Calculated properties

crystal, symmetry, system, theory, remark, result
Y₃PSb₂(100) slab, "I4/mmm, tetragonal", 8.4 Å thin film, HSE06, -, density of states N(E) averaged over approximately E_F ± 0.2 eV 0.128 states/eV per atom
TiHfSi₄(110) slab, "F222, orthorhombic", 6.3 Å thin film, LDA, -, density of states N(E) averaged over approximately E_F ± 0.2 eV 0.560 states/eV per atom
PtLaGe₃(100) slab, "I4mm, tetragonal", 4.5 Å thin film, TM, -, density of states N(E) averaged over approximately E_F ± 0.2 eV 0.451 states/eV per atom
Pd₇Nb(100) slab, "I4/mmm, tetragonal", 7.8 Å thin film, HSE06, -, density of states N(E) averaged over approximately E_F ± 0.2 eV 0.406 states/eV per atom
In₂CuAu₈(001) slab, "Immm, orthorhombic", 11.8 Å thin film, PBEsol, -, density of states N(E) averaged over approximately E_F ± 0.2 eV 0.396 states/eV per atom
Sc₂Fe₂CSn₂(010) slab, "C2/m, monoclinic", 5.1 Å thin film, HSE06, -, density of states N(E) averaged over approximately E_F ± 0.2 eV 0.276 states/eV per atom; near-E_F spin polarization -19.27 %; maximum atom-resolved spin moment 2.671 μ_B
Ca₄Sr₈Ba(100) slab, "I4/m, tetragonal", 7.4 Å thin film, SOGGA, -, density of states N(E) averaged over approximately E_F ± 0.2 eV 1.387 states/eV per atom
V₂Ta₃C₅(100) slab, "C2/m, monoclinic", 17.7 Å thin film, PBEsol, -, density of states N(E) averaged over approximately E_F ± 0.2 eV 0.366 states/eV per atom
MoNb, "P4/nmm, tetragonal", -, HSE06, -, density of states N(E) averaged over approximately E_F ± 0.2 eV 0.524 states/eV per atom
WYO₄(010) slab, "Cmmm, orthorhombic", 10.3 Å thin film, LDA, -, density of states N(E) averaged over approximately E_F ± 0.2 eV 0.504 states/eV per atom
BaMnRhP2, I-4m2, "(100) surface, 3.9 Å film", HSE06, -, density of states N(E) averaged over approximately E_F ± 0.2 eV 0.322 states/eV per atom; near-E_F spin polarization -30.98 %; maximum atom-resolved spin moment 3.946 μ_B
Ta₂Hf₃Se₁₀, "C2/m, monoclinic", "two-dimensional (2D) nanosheet, 2 layers thick", r²SCAN+rVV10, -, density of states N(E) averaged over approximately E_F ± 0.2 eV 0.311 states/eV per atom
Pt₄BaSi₄(100) slab, "I4/m, tetragonal", 4.2 Å thin film, r²SCAN+SOC, -, density of states N(E) averaged over approximately E_F ± 0.2 eV 0.516 states/eV per atom
Au₄Si(100) slab, "C222₁, orthorhombic", 11.7 Å thin film, LDA, -, density of states N(E) averaged over approximately E_F ± 0.2 eV 0.201 states/eV per atom
TiW6, R-3, -, optB88-vdW, -, density of states N(E) averaged over approximately E_F ± 0.2 eV 0.504 states/eV per atom
AlCo₂Fe₂(0001) slab, "R-3m, rhombohedral", 12.4 Å thin film, PBEsol, -, "density of states N(E) averaged over approximately E_F ± 0.2 eV 0.566 states/eV per atom; near-E_F spin polarization -23.66 %; maximum atom-resolved spin moment 2.772 μ_B; MAE per atom (> 0 for easy axis) 0.020 meV/atom; MCA energy per film area (positive: easy axis, negative: easy plane) 0.363 mJ/m²; orbital moment m_orb of the most strongly magnetic element 0.053 μ_B"
Sc₈Y(110) slab, "I4/mmm, tetragonal", 20.7 Å thin film, r²SCAN, -, density of states N(E) averaged over approximately E_F ± 0.2 eV 2.146 states/eV per atom
UNI, "P4/nmm, tetragonal", "two-dimensional (2D) nanosheet, 2 layers thick", r²SCAN+D3(BJ), doubtful, density of states N(E) averaged over approximately E_F ± 0.2 eV 0.560 states/eV per atom; near-E_F spin polarization 100 %
AuBa₂O₄(001) slab, "I4/mmm, tetragonal", 19.3 Å thin film, r²SCAN, -, density of states N(E) averaged over approximately E_F ± 0.2 eV 0.084 states/eV per atom
Fe4CoPt3, I4/mmm, "(100) surface, 3.8 Å film", r²SCAN, -, density of states N(E) averaged over approximately E_F ± 0.2 eV 0.897 states/eV per atom; maximum atom-resolved spin moment 3.429 μ_B
CoPtNi2Al2, P4mm, "(110) surface, 8.0 Å film", r²SCAN, -, density of states N(E) averaged over approximately E_F ± 0.2 eV 0.567 states/eV per atom; near-E_F spin polarization -20.71 %; maximum atom-resolved spin moment 1.969 μ_B
In₂Te, "Cmcm, orthorhombic", -, LDA, -, density of states N(E) averaged over approximately E_F ± 0.2 eV 0.426 states/eV per atom
Y2Cu2O5, C2/m, -, PBEsol, -, density of states N(E) averaged over approximately E_F ± 0.2 eV 0.300 states/eV per atom; modulus of rigidity (Hill average) 59.43 GPa; isotropic Young's modulus in the Voigt–Reuss–Hill (VRH) scheme 156.8 GPa; VRH Poisson's ratio 0.319; longitudinal sound velocity v_l (polycrystalline) 6.131 km/s; polycrystalline shear wave velocity 3.160 km/s
Sn₆Fe₄Mg(100) slab, "I-42m, tetragonal", 9.8 Å thin film, optB88-vdW, -, density of states N(E) averaged over approximately E_F ± 0.2 eV 0.766 states/eV per atom; maximum atom-resolved spin moment 2.681 μ_B
Al₂PdFe₂B₂(100) slab, "Cmmm, orthorhombic", 4.3 Å thin film, HSE06, -, density of states N(E) averaged over approximately E_F ± 0.2 eV 0.280 states/eV per atom; near-E_F spin polarization 7.57 %; maximum atom-resolved spin moment 2.678 μ_B
Al₄NiRh₂Ru, "P4mm, tetragonal", -, LDA, -, density of states N(E) averaged over approximately E_F ± 0.2 eV 0.275 states/eV per atom
CuTiHf(110) slab, "I4mm, tetragonal", 4.3 Å thin film, AM05, -, density of states N(E) averaged over approximately E_F ± 0.2 eV 1.674 states/eV per atom
Mn₃Sb₂(10-11) slab, "R-3m, rhombohedral", 13.4 Å thin film, PBEsol, doubtful, density of states N(E) averaged over approximately E_F ± 0.2 eV 0.587 states/eV per atom; near-E_F spin polarization 21.71 %; maximum atom-resolved spin moment 2.614 μ_B
Al₂GaNi₄Y, "R-3m, rhombohedral", -, HSEsol, -, density of states N(E) averaged over approximately E_F ± 0.2 eV 0.291 states/eV per atom
Ba6CaMg, I4/mmm, "(100) surface, 12.7 Å film", PBEsol, -, density of states N(E) averaged over approximately E_F ± 0.2 eV 1.569 states/eV per atom
Pd₂Pt₃, "I4/mmm, tetragonal", -, rev-vdW-DF2, -, density of states N(E) averaged over approximately E_F ± 0.2 eV 1.897 states/eV per atom
AuV₈(110) slab, "I4/mmm, tetragonal", 6.3 Å thin film, HISS, -, density of states N(E) averaged over approximately E_F ± 0.2 eV 0.749 states/eV per atom